[r2SCAN+U] CsAgMnO3 in Pbcm: maximum local moment m_max = 2.60 μ_B, saturation magnetization = 0.00 T, min(E_non-FM) − EFM = -58 meV per magnetic atom
[HSE06] Na3Sm2Ru3O12 in P-1 (remark: 4f levels left out): calculated band gap = 0.00 eV